DFT results

Sn₃SiGe₃C₃ in Cm, No. 8 was studied in HSE06 hybrid DFT, where its formation energy equals 0.6 eV per atom.
Sn3GeO4 in Pm was studied in r2SCAN+rVV10, where its mean distance from the O site to its 3 nearest neighbours equals 2.077 Å.
Within MACE-MPA-0 (machine-learned potential), Ti₂CuAl₃ in R-3m, No. 166 ((11-20) plane strained biaxially by +1.5%) is found to have a volume of 16 Å³ per atom.
Within r2SCAN meta-GGA, BaRh₂Sb in R-3m, No. 166 is found to have a computed band gap of 0.0 eV.